Simulation summary

We ran PBEsol on the band of the Si-O stretch of OH bonded to Si (mixed with the bend of OH bonded to Si; motion of the slab's own bonds; 6 modes per cell) at the reacting site before the step O-H* + SiMe2(NMe2)2 → O-SiMe2(NMe2)* + HNMe2 on OH-terminated α-cristobalite SiO2(101) with 4.9 single Si-OH groups per nm² (A_cell = 1.6 nm²) (remark: not checked against measurements; rough, from few k-points) and found that its IIR per cell (in-plane, x + y) is 740 km/mol.
When the band of the antisymmetric C-H stretch of CH3 bonded to C (the higher in wavenumber of 2 such; 2 modes per cell) at the reacting site after the step Ru(dmbd)(CO)3 → Ru(dmbd)(CO)2* + CO* (dmbd = 2,3-dimethylbutadiene) on bare W(110) (1.1 nm² cell) is calculated with PBEsol (remark: not checked against measurements; the product may have lower forms), the integrated IR absorption intensity per cell, polarised along the surface normal is 2.1 km/mol.
When the band of the antisymmetric Ge-H stretch of GeH3 bonded to Ge (one mode per cell) at the reacting site before the step GeH3* → GeH* + H2(g) (at two bonded surface atoms (Ge-GeH3 and Ge-H)) on otherwise H-covered Si(110) (1.3 nm² cell) is calculated with r2SCAN+rVV10 (remark: not checked against measurements), the integrated IR absorption intensity per cell, polarised along the surface normal is 0.5 km/mol.
When the band of the bend of OH bonded to two Al (the 3rd highest in wavenumber of 3 such; one mode per cell) at the reacting site before the step O-H* + SiPh(OMe)3 → O-SiPh(OMe)2* + MeOH on hydroxylated α-Al2O3(0001), with 15.3 bridging OH per nm² (1.4 nm² cell) is calculated with PBEsol (remark: not checked against measurements; less sure, as it couples to atoms that were held), the integrated IR absorption intensity per cell, polarised along the surface normal is 8.8 km/mol.
When the band of the bend of CH bonded to two C and Co (the 6th highest in wavenumber of 6 such; 5 modes per cell) at the reacting site after the step CoCp(CO)2 → Co(C5H5)(CO)* + CO* on bare Mo(110) (1.1 nm² cell) is calculated with r2SCAN+rVV10 (remark: not checked against measurements; the product may have lower forms), the integrated IR absorption intensity per cell, polarised along the surface normal is 36 km/mol.
When the band of the bend of OH bonded to Hf and Mo (the higher in wavenumber of 2 such; one mode per cell) at the reacting site after the step O-MoF5* + H2O → O-MoF4(OH)* + HF (earlier: MoF6 binds at O-H and loses F as HF) on hydroxylated m-HfO2(-111) surface (OH coverage: 2.3 nm⁻² terminal, 2.3 nm⁻² bridging) (A_cell = 1.3 nm²) is calculated with r2SCAN+rVV10 (remark: not checked against measurements; other bonds also changed, which the equation doesn't show; the product may have lower forms), the integrated IR absorption intensity per cell, polarised along the surface normal is 29 km/mol.
When the band of the antisymmetric C-H stretch of CH3 bonded to N (the 3rd highest in wavenumber of 3 such; 4 modes per cell) at the reacting site after the step O-H* + Hf(NEtMe)4 → O-Hf(NEtMe)3* + HNEtMe on (2×1)-reconstructed Ge(100) surface with each dimer capped by one OH and one H and all OH on the same side of the row (A_cell = 1.3 nm²) is calculated with PBEsol (remark: not checked against measurements; the product may have lower forms), the integrated IR absorption intensity per cell, polarised along the surface normal is 9.4 km/mol.
When the band of the rock of NH2 bonded to Si (mixed with the Si-N stretch of NH2 bonded to Si; motion of the slab's own bonds; the lower in wavenumber of 2 such; one mode per cell) at the reacting site after the step N-H* + N-Hf(NH2)3* → (N)2Hf(NH2)2* + NH3 (earlier: HfCl4 binds at N-H and loses Cl as HCl, then NH3 replaces the grafted group's Cl with NH2, releasing HCl (three times)) on β-Si3N4(0001) surface terminated with 6.0 NH2 and 6.0 NH per nm² (A_cell = 1.5 nm²) is calculated with r2SCAN+rVV10 (remark: not checked against measurements; the product may have lower forms; less sure, as it couples to atoms that were held), the integrated IR absorption intensity per cell, polarised along the surface normal is 0.9 km/mol.
We ran r2SCAN+rVV10 on the band of the Ga-O stretch of OH bonded to Ga (mixed with the Sn-O stretch of O bonded to Ga, In and Sn; Ga-O stretch of O bonded to Ga, In and Sn; 2 modes per cell) at the reacting site after the step O-SnMe3* + H2O → O-SnMe2(OH)* + CH4 (earlier: SnMe4 binds at O-H and loses Me as CH4) on amorphous InGaZnO4 with 6.9 OH per nm² (1.2 nm² cell) (remark: not checked against measurements; one small patch, and a learned potential made the glass; the product may have lower forms) and found that its integrated IR absorption intensity per cell, polarised along the surface normal is 92 km/mol.
We ran PBEsol on the band of the symmetric C-H stretch of CH2 bonded to C and Zn (one mode per cell) at the reacting site before the step ZnEt* → Zn* + Et* (earlier: ZnEt2 dissociates at its bond to Et) on Ir(111) (clean) (A_cell = 1.0 nm²) (remark: not checked against measurements) and found that its integrated IR absorption intensity per cell, polarised along the surface normal is 0.9 km/mol.